gas-phase insertion reaction of GeH2 with SiCl(CH3)3 giving CH3Si(CH3)2GeH2Cl by PBE0-D3(BJ)//ωB97X-D3(BJ) (remark: the same calculation in ωB97M-V missed its lab check on activation energies) => 298 K activation enthalpy for the singlet channel measured from the separated-reactant asymptote 0.7 kJ mol⁻¹
gas-phase conversion of Rh(NH2)F5 to Rh(NH2)2F4 via protonolysis by NH3 with release of HF by ωB97M-V//ωB97X-D3(BJ) (remark: this method missed its lab check on activation energies; spin-contaminated) => enthalpic barrier at 298 K from infinitely separated reactants along the doublet reaction path -25.2 kJ mol⁻¹
the gas-phase protolysis RhF6 + CH3CH(CH3)OH → Rh(CH3CH(CH3)O)F5 + HF by PBE0-D3(BJ)//ωB97X-D3(BJ) (remark: the same calculation in ωB97M-V missed its lab check on activation energies; spin-contaminated; part of the path wasn't followed, so the barrier may be higher) => enthalpic barrier at 298 K from infinitely separated reactants along the doublet reaction path 49.8 kJ mol⁻¹
gas-phase abstraction by OH from Cu(N,N'-dimethylacetamidinate), giving Cu(CH3NC(CH2)NCH3) + H2O, Me-amd: N,N'-dimethylacetamidinate by r2SCAN-D4//ωB97X-D3(BJ) (remark: the same calculation in ωB97M-V missed its lab check on activation energies; the saddle lies below the separated products) => enthalpic barrier at 298 K from infinitely separated reactants along the doublet reaction path -116.3 kJ mol⁻¹
gas-phase protolysis Rh(EtCp)(cod) + N2H4 → Rh(NH2NH)(cod) + EtCpH, EtCpH: 1-ethylcyclopentadiene, cod: 1,5-cyclooctadiene by ωB97M-V//ωB97X-D3(BJ) (remark: this method missed its lab check on activation energies; the saddle lies below the separated products) => 298 K activation enthalpy for the singlet channel measured from the separated-reactant asymptote 133.3 kJ mol⁻¹
IrH(CO)3 + Si2H6 → IrH(SiH3)2(CO)3 (gas phase, oxidative addition) by CCSD(T)//ωB97X-D3(BJ) (remark: the same calculation in ωB97M-V missed its lab check on activation energies; its basis overbinds saddles with such heavy atoms, so the barrier is probably too low) => 298 K activation enthalpy for the singlet channel measured from the separated-reactant asymptote 17.8 kJ mol⁻¹
RhCl3 + Cl2 → RhCl5 (gas phase, oxidative addition) by r2SCAN-D4//ωB97X-D3(BJ) (remark: the same calculation in ωB97M-V missed its lab check on activation energies; a ground state's spin is unsure; part of the path wasn't followed, so the barrier may be higher) => enthalpy of activation at 298 K (triplet pathway, from separated reactants) -42.1 kJ mol⁻¹
the gas-phase protolysis MoCl2F3 + HF → MoClF4 + HCl by r2SCAN-D4//ωB97X-D3(BJ) (remark: the same calculation in ωB97M-V missed its lab check on activation energies; the saddle lies below the separated products) => enthalpic barrier at 298 K from infinitely separated reactants along the doublet reaction path -20.3 kJ mol⁻¹
metathesis reaction IrCl3 + SiH2I2 → IrCl2I + SiH2ClI in the gas phase by CCSD(T)//ωB97X-D3(BJ) (remark: not checked against measurements; strong spin-orbit coupling is left out; its basis overbinds saddles with such heavy atoms, so the barrier is probably too low) => enthalpy of activation at 298 K (triplet pathway, from separated reactants) -46.3 kJ mol⁻¹
metathesis reaction MoOCl4 + Ga(CH3)3 → MoO(CH3)Cl3 + Ga(CH3)2Cl in the gas phase by r2SCAN-D4//ωB97X-D3(BJ) (remark: not checked against measurements) => 298 K activation enthalpy for the singlet channel measured from the separated-reactant asymptote -4.5 kJ mol⁻¹
gas-phase protolysis TiCpCl3 + HI → TiCl3I + CpH by PBE0-D3(BJ)//ωB97X-D3(BJ) (remark: the same calculation in ωB97M-V missed its lab check on activation energies) => 298 K activation enthalpy for the singlet channel measured from the separated-reactant asymptote 131.9 kJ mol⁻¹
gas-phase conversion of W(OH)Cl4 to W(OH)2Cl3 via protonolysis by H2O with release of HCl by ωB97M-V//ωB97X-D3(BJ) (remark: this method missed its lab check on activation energies; strong spin-orbit coupling is left out) => enthalpic barrier at 298 K from infinitely separated reactants along the doublet reaction path -3.4 kJ mol⁻¹
gas-phase abstraction Sc(MeCp)3 + CH3 → Sc(cyclo[C(CH2)CHCHCHCH])(MeCp)2 + CH4 by r2SCAN-D4//ωB97X-D3(BJ) (remark: the same calculation in ωB97M-V missed its lab check on activation energies) => enthalpic barrier at 298 K from infinitely separated reactants along the doublet reaction path 19.9 kJ mol⁻¹
gas-phase reaction of MoOCl4 with CH3C(O)OH giving MoO(CH3C(O)O)Cl3 and HCl by ωB97M-V//ωB97X-D3(BJ) (remark: this method missed its lab check on activation energies; the saddle lies below the separated products) => 298 K activation enthalpy for the singlet channel measured from the separated-reactant asymptote -16.5 kJ mol⁻¹
gas-phase protolysis RhCp(CO)2 + CH3CH2OH → Rh(CH3CH2O)(CO)2 + CpH by PBE0-D3(BJ)//ωB97X-D3(BJ) (remark: the same calculation in ωB97M-V missed its lab check on activation energies; the saddle lies below the separated products) => 298 K activation enthalpy for the singlet channel measured from the separated-reactant asymptote 92.5 kJ mol⁻¹
gas-phase protolysis InCp + CH3C(O)OH → In(CH3C(O)O) + CpH by ωB97M-V//ωB97X-D3(BJ) (remark: this method missed its lab check on activation energies) => 298 K activation enthalpy for the singlet channel measured from the separated-reactant asymptote 53.4 kJ mol⁻¹